DFT (r2SCAN) run on NiCu₂Ge(010) [Pmmn], no spin finished: work function = 4.9 eV
DFT (r2SCAN) run on Zr₁₀Cu₄Lu₅N₂₀(001) [C2/m] finished: work function = 5.1 eV
DFT (r2SCAN) run on Ga₇Co₂Mg₃(010) [C2/c], no spin finished: work function = 3.8 eV
DFT (r2SCAN) run on Zr₂KO₃(0001) [P6₃/mmc] finished: work function = 2.8 eV
DFT (r2SCAN) run on RhMg₂B₆(311) [Pbam] finished: work function = 4.3 eV
DFT (r2SCAN) run on La₄GeN₂(111) [Cmcm] finished: work function = 2.5 eV
DFT (r2SCAN) run on Cu₆Si(101̄7) [R3̄m] finished: work function = 4.8 eV
DFT (r2SCAN) run on NbNi5Cu2Te2 [I4/mmm], (001) surface finished: work function = 3.7 eV
DFT (r2SCAN) run on Ga₄Cd₂Cu₅Na(001) [P4/mbm] finished: work function = 3.7 eV
DFT (r2SCAN) run on L12 Rh₃V(110) finished: work function = 4.3 eV
DFT (r2SCAN) run on Al₂GaZr(221) [P4/mmm] finished: work function = 4.2 eV
r2SCAN+rVV10 run on Co₂NS₄(010) [Pca2₁] finished: work function = 4.9 eV
DFT-PBEsol run on Sm₂Pr₃Ge₃(101̄1) [P6₃/mcm] finished: work function = 2.9 eV
DFT (r2SCAN) run on LaMg8 [I4/mmm], (001) surface finished: work function = 3.5 eV
DFT (r2SCAN) run on Zr₂HfGe(211) [P4₂/n] finished: work function = 4.0 eV
DFT-PBEsol run on In₄Ni₄LaBa(100) [P2/m], no spin finished: work function = 2.1 eV